DFT results

Sc2WFe5B2 (No. 127)
functional: r²SCAN
states at the Fermi level per eV per atom of its element (Sc 3d): 0.75
states at the Fermi level per eV per atom of its element (W 5d): 0.92
states at the Fermi level per eV per atom of its element (Fe 3d): 0.89
states at the Fermi level per eV per atom of its element (B 2p): 0.24

LaY2Rh2 (No. 63)
functional: r²SCAN
states at the Fermi level per eV per atom of its element (La 5d): 0.65
states at the Fermi level per eV per atom of its element (La 4f): 0.074
states at the Fermi level per eV per atom of its element (Y 4d): 0.75
states at the Fermi level per eV per atom of its element (Rh 4d): 0.19

CsPt(PO4)2 (No. 148)
functional: r²SCAN
states at the Fermi level per eV per atom of its element (Pt 5d): 0.74
states at the Fermi level per eV per atom of its element (P 3p): 0.006
states at the Fermi level per eV per atom of its element (O 2p): 0.31

LaScAu4Zn2 (No. 166)
functional: r²SCAN
states at the Fermi level per eV per atom of its element (La 5d): 1.17
states at the Fermi level per eV per atom of its element (La 4f): 0.12
states at the Fermi level per eV per atom of its element (Sc 3d): 1.09
states at the Fermi level per eV per atom of its element (Au 5d): 0.070
states at the Fermi level per eV per atom of its element (Zn 3d): 0.007

HfIr (No. 11)
functional: r²SCAN
states at the Fermi level per eV per atom of its element (Hf 5d): 0.45
states at the Fermi level per eV per atom of its element (Ir 5d): 0.20

Y6Rh2Ag (No. 71)
functional: r²SCAN
states at the Fermi level per eV per atom of its element (Y 4d): 1.07
states at the Fermi level per eV per atom of its element (Rh 4d): 0.30
states at the Fermi level per eV per atom of its element (Ag 4d): 0.086

CoRh2Ir (I-4m2)
functional: r²SCAN
states at the Fermi level per eV per atom of its element (Co 3d): 0.83
states at the Fermi level per eV per atom of its element (Rh 4d): 0.61
states at the Fermi level per eV per atom of its element (Ir 5d): 0.71

Zr4Ta3 (No. 139)
functional: r²SCAN
states at the Fermi level per eV per atom of its element (Zr 4d): 1.32
states at the Fermi level per eV per atom of its element (Ta 5d): 1.10

BaCa2Au3 (No. 65)
functional: r²SCAN
states at the Fermi level per eV per atom of its element (Ba 5d): 0.89
states at the Fermi level per eV per atom of its element (Ca 3d): 0.57
states at the Fermi level per eV per atom of its element (Au 5d): 0.050

Ag2Au8Si (No. 44)
functional: r²SCAN
states at the Fermi level per eV per atom of its element (Ag 4d): 0.032
states at the Fermi level per eV per atom of its element (Au 5d): 0.061
states at the Fermi level per eV per atom of its element (Si 3p): 0.33

PdRhTe6 (No. 148)
functional: r2SCAN+rVV10
states at the Fermi level per eV per atom of its element (Pd 4d): 0.34
states at the Fermi level per eV per atom of its element (Rh 4d): 0.51
states at the Fermi level per eV per atom of its element (Te 5s): 0.034
states at the Fermi level per eV per atom of its element (Te 5p): 0.51

FeTaNb2Se10 (Pm)
functional: r2SCAN+rVV10
states at the Fermi level per eV per atom of its element (Fe 3d): 0.64
states at the Fermi level per eV per atom of its element (Ta 5d): 0.26
states at the Fermi level per eV per atom of its element (Nb 4d): 0.55
states at the Fermi level per eV per atom of its element (Se 4p): 0.19